Calculated properties

1. hydroxylated m-HfO$_2$($\bar{1}$11) with terminal and bridging OH coverages of 2.3 and 2.3 nm⁻², surface Hf atom (bonded to 6 O, and to N of the adsorbate; 1.9 Å below the adsorbate-free surface's top heavy atom) beside the adsorbed product of the step OH* + aniline → NHPh* + H2O, surface coverage 0.76 nm⁻²: HSE06 ΔSCF on r2SCAN+rVV10 geometries (remark: its lab check passed, but had no case like this; its calibration, in a metal, may not carry over; the product may have lower forms; less sure for a transition metal in a compound) core-level Hf 4f7/2 binding energy (from the vacuum level of the adsorbate-free surface, calibrated to one measured line) 21.00 eV